Calculated properties

RuCp2 adsorbed on bare tetragonal W2N(001), of the β-Mo2N type (coverage 0.68 per nm², intact) was studied in r2SCAN+rVV10 (remark: partly dissociated, with a bond stretched by over 18%; the surface is metastable, as it has a lower form), where its largest change in C-H bond length on adsorption equals 0.082 angstrom.